DFT results

Compound & System & Method & Remark & Change from the bulk in the spacing between cation layers 7 and 8 (counted from the polarization's positive face) [%] \\
\hline
freestanding (001)-oriented Hf$_{0.5}$Zr$_{0.5}$O$_{2}$ thin film 8 cation layers thick, cut from the ferroelectric orthorhombic Pca2_1 phase & alternately stacked Hf and Zr planes, polar direction parallel to c, bare faces designated by the polarization of the bulk-truncated slab & r2SCAN+rVV10 & this method missed its lab check; the film left that phase as it relaxed, and what it became depends on the search & 4.9 \\